DFT results

Within HSE, a freestanding sheet of W2Se3Te (ε_biax = -1% in plane) (remark: doubtful) is found to have an ionization energy of 5.53 eV. Within LDA, a freestanding sheet of ScSbSeSTe (ε_biax = +2% in plane) (remark: doubtful) is found to have an ionization energy of 6.39 eV.